Calculated properties

Formula  Symmetry  Theory  Density of states N(E) averaged over approximately E_F ± 0.2 eV [states/eV per atom]
hexagonal Zr2CuZn6  P6/mmm  rev-vdW-DF2  0.450